First-principles data

Q: What does DFT (r2SCAN) give for Ga_i diffusion in orthorhombic disilicon dinitride oxide (Si2N2O) [No. 36] (orthorhombic, q = +1)?
A: The ΔEm ([0 0 1] direction) is 0.58 eV.

Task: estimate the RPA+ on HSE06's orbitals result for F migration by the interstitial mechanism in HfSiO4 (zircon-type, charge -1) (remark: In this method r2SCAN's two structures are level within 0.03 eV, so they probably aren't its own minimum and saddle, and its own barrier may be higher; this method missed its lab check).
Answer: barrier height for migration in the [0 0 1] direction 0.06 eV

Task: estimate the RPA+ on HSE06's orbitals result for Si_i diffusion in aluminum oxide (Al2O3) (corundum, q = +4) (remark: r2SCAN's barrier changed by +0.51 eV from the smaller supercell to the larger, so it may not be converged in the cell's size; r2SCAN's value in the smaller cell, where this and the later corrections are taken, differs from the larger cell's by 0.51 eV; this method missed its lab check).
Answer: migration energy barrier for 3D percolation 3.35 eV

Q: What does hybrid DFT (HSE06) give for Ca_i diffusion in ordered In0.5Ga0.5As (ordered zinc-blende, q = +2)?
A: The migration barrier in the (0 0 1) plane is 1.27 eV.

Task: estimate the hybrid DFT (HSE06) result for Sn migration by the vacancy mechanism in Si (diamond-cubic, on Si's site, paired with a vacancy of Si, charge 0) (remark: In r2SCAN, at the lowest form, the triplet lies only +0.04 eV from the closed shell before it relaxes, and it has a path only in the smaller cell; this method missed its lab check).
Answer: migration energy barrier for 3D percolation 1.66 eV

Q: What does RPA+ on r2SCAN's orbitals give for V_O migration in stannic oxide (SnO2) (rutile, q = +2) (remark: not checked against measurements)?
A: The single-hop diffusion barrier at the shortest hop distance of 2.61 Å is 0.98 eV.

Task: estimate the r2SCAN on a learned potential's paths result for V_Ag migration in tetragonal Sr2Ag2SeSF2 [No. 99] (ion charge: 1, path: the easiest).
Answer: barrier height for migration 0.07 eV

Task: estimate the hybrid DFT (HSE06) result for Hf_i diffusion in cubic gallium(III) arsenide (GaAs) [No. 216] (zinc-blende, q = +2, unpaired electrons: 2) (remark: The search reached its limit of time before it had tried every likely hop, so a lower path is likelier than usual; If the spin changes on the way, to 0 unpaired electrons, the barrier in r2SCAN could be as low as 0.98 eV; If the spin changes on the way, to 0 unpaired electrons, the barrier in HSE06 could be as low as 1.01 eV).
Answer: migration energy (Em) for three-dimensional transport 1.77 eV

Task: estimate the RPA+ on HSE06's orbitals result for Au_i diffusion in aluminum arsenide (AlAs) (zinc-blende, q = -1).
Answer: migration energy barrier for 3D percolation 0.75 eV

Task: estimate the r2SCAN on a learned potential's paths result for V_Sm migration in trigonal Sm2O2(CN2) [No. 164] (ion charge: 3, path: the easiest).
Answer: barrier height for migration 2.81 eV

Q: What does DFT (r2SCAN) give for O_i diffusion in cubic tantalum metal (Ta) [No. 229] (bcc)?
A: The migration energy (Em) for three-dimensional transport is 1.08 eV.

Q: What does hybrid DFT (HSE06) give for Cr_i diffusion in monoclinic zirconium dioxide (ZrO2) [No. 14] (monoclinic, q = +3, unpaired electrons: 3)?
A: The ΔEm ([1 0 1] direction) is 2.22 eV.

Q: What does DFT (r2SCAN) give for Mg_i diffusion in cubic silicon carbide (SiC) [No. 216] (3C, q = +2)?
A: The migration energy (Em) for three-dimensional transport is 2.61 eV.

Q: What does HSE06 on a learned potential's paths give for H_i diffusion in monoclinic Pr(HF)(BF4)2F [No. 11] (ion charge: 1, path: the easiest)?
A: The barrier height for migration is 0.19 eV.

Q: What does DFT (r2SCAN) give for Pd migration by the interstitial mechanism in HfZrO4 [Pc] (ordered ferroelectric, charge +2)?
A: The ΔEm ([1 0 0] direction) is 2.02 eV, the (0 1 0) in-plane migration barrier (upper bound) is 2.07 eV and the migration barrier ΔEm in all three dimensions (upper limit) is 3.72 eV.

Task: estimate the RPA+ on r2SCAN's orbitals result for C_i diffusion in zinc telluride (ZnTe) (zinc-blende, q = 0) (remark: r2SCAN's gap at that k-point is only 0.39 eV in one structure, and the RPA is unsure at small gaps; this method missed its lab check).
Answer: migration energy barrier for 3D percolation 0.89 eV

Q: What does RPA+ on HSE06's orbitals give for Br migration by the interstitial mechanism in BAs (zinc-blende, charge +1) (remark: this method missed its lab check)?
A: The migration energy barrier for 3D percolation is 1.17 eV.

Task: estimate the hybrid DFT (HSE06) result for Na_i diffusion in calcium fluoride (CaF2) (fluorite-type, q = +1) (remark: this method missed its lab check).
Answer: migration energy barrier for 3D percolation 2.49 eV

Q: What does RPA+ on r2SCAN's orbitals give for Si migration by the interstitial mechanism in InGaZnO4 (ordered crystalline, charge +4) (remark: In r2SCAN a form with the displaced host atom further from the guest, or the host further rearranged, lies up to 0.4 eV below the lowest compact form; this method missed its lab check)?
A: The barrier height for migration in the [0 1 0] direction is 1.91 eV.

Task: estimate the RPA+ on HSE06's orbitals result for Cu_i diffusion in yttrium aluminum garnet (Y3Al5O12) (garnet, q = +2, unpaired electrons: 1) (remark: this method missed its lab check).
Answer: barrier height for migration in the [1 -1 -1] direction 0.52 eV

Q: What does hybrid DFT (HSE06) give for Fe_i diffusion in orthorhombic hafnia (HfO2) [No. 29] (polar orthorhombic, q = 0, unpaired electrons: 2)?
A: The ΔEm ([0 0 1] direction) is 1.53 eV.

Q: What does r2SCAN on a learned potential's paths give for La migration by the vacancy mechanism in La2Sn2O7 [Fd-3m] (charge: 3, path: the easiest)?
A: The barrier height for migration is 2.97 eV.

Task: estimate the DFT (r2SCAN) result for Al_i diffusion in trigonal lanthana (La2O3) [No. 164] (hexagonal, q = +3) (remark: The lowest form distorts the whole of the smaller supercell, so paths through it had only the larger one's lighter search; The lowest form's or the saddle's largest moves, in the smaller cell and then in HSE06, add up to over 0.8 Å, so HSE06's value is less sure).
Answer: migration barrier in the (0 0 1) plane 1.31 eV and migration barrier ΔEm in all three dimensions (upper limit) 2.86 eV

Q: What does DFT (r2SCAN) give for Sn_i diffusion in germanium (Ge) (diamond-cubic, q = 0) (remark: The lowest form's or the saddle's largest moves, in the smaller cell and then in HSE06, add up to over 0.8 Å, so HSE06's value is less sure)?
A: The migration energy barrier for 3D percolation is 1.02 eV.